Simulation summary

Formula & System & Method & Remark & Result \\
\hline
clean Ru(0001) & band of the up-and-down vibration of H bonded to three Ru (one mode per cell) at the reacting site after the step EtSH → SEt* + H* (EtSH dissociates at a bond to H), 1.0 nm² per periodic cell & rev-vdW-DF2 & such values missed their lab check in r2SCAN+rVV10; the product may have lower forms & harmonic vibrational wavenumber ν̃ 1165 cm^-1 \\
amorphous SiO$_2$ surface with an OH density of 4.1 nm⁻² & reaction [C5H9O2]* + MoCl5 → Cl* + [C5H9O2]MoCl4 at a full inhibitor layer of pivalic acid (bound by tBuCOOH + OH* → C5H9O2* + H2O; 2.8 per nm²), less one molecule per cell,, in-plane cell area 1.45 nm² & rev-vdW-DF2//r²SCAN+rVV10 & not checked against measurements; one patch of a glass that a learned potential made; the slab has a lower form & ΔE$_{rxn}$ (separated reactants → adsorbed products) -0.26 eV; overall energy change of reaction from isolated reactants to isolated products 0.01 eV \\
a-InGaZnO$_4$ at a low density of 5.24 g/cm³ & In atom (bonded to 4 O; to 5 O without the defect; 2.55 Å from the defect) at an O vacancy (charge +2; the missing O was bonded to 2 In and 1 Ga; nearest metals In at 2.4 Å, Ga at 2.5 Å, In at 2.6 Å, Ga at 3.2 Å and In at 3.4 Å) & r²SCAN & not checked against measurements; a learned potential made the glass; without the cell's charged background, about 0.2 eV higher per unit of positive charge; with the core hole its sign may differ & In 1s binding energy shift in the initial-state approximation, relative to the In mean in the pristine film 0.69 eV; initial-state In 1s core-level binding energy shift relative to the same atom in the defect-free structure 0.78 eV \\
hydroxyl-covered monoclinic HfO$_2$(-111) with OH densities of 2.3 nm⁻² (terminal) and 2.3 nm⁻² (bridging) & F atom (bonded to C, and to Hf of the surface) of intact adsorbed hexafluorobutadiene, at a coverage of 0.76/nm² & r²SCAN ΔSCF on r²SCAN+rVV10 geometries & not checked against measurements; a bond of the surface opens & F 1s CLS (ref. F bonded to C in C$_4$F$_6$ gas, heavy-neighbour distance 1.31 Å) -1.25 eV; initial-state part of the F 1s shift (relative to F bonded to C in gaseous C4F6, 1.31 Å from its heavy neighbour) 0.08 eV; final-state (screening) part of the F 1s shift (relative to F bonded to C in gaseous C4F6, 1.31 Å from its heavy neighbour) -1.33 eV \\
reaction Mo(N(CH3)2)4* + H* → Mo(N(CH3)2)3* + HN(CH3)2* on Mo(110) precovered with 11.4 H per nm² & slab cell with a surface area of 1.75 nm² & harmonic transition-state theory on rev-vdW-DF2 & this method missed its lab check on clean surfaces' barriers; may be too fast, as any rise to the separated fragments isn't counted & log10(k$_f$/s⁻¹) at 200 °C, per site at unit coverages -1.9; log10(k$_f$/s⁻¹) at 300 °C, per site at unit coverages 0.7; log10(k$_f$/s⁻¹) at 400 °C, per site at unit coverages 2.5 \\
otherwise H-terminated Si(110) & band of the Si-H stretch of SiH bonded to three Si (4 modes per cell) at the reacting site after the step SiHCl3(g) → SiCl3* + H* (at two bonded surface atoms (bare Si and bare Si)), 1.3 nm² per periodic cell & r²SCAN+rVV10 & the product may have lower forms & average interatomic distance in the bonds that stretch 1.490 Å; Cartesian harmonic force constant k coupling the two atoms along their bond 16.1 eV/Å² \\